DFT results

With r2SCAN, we obtain for the (321) facet of Nb (niobium) a surface energy σ of 2.42 J/m². Experimentally, Nb (Im-3m) has a mean surface energy of 2.1 J/m² (high temperature, printed temperature unit doubtful).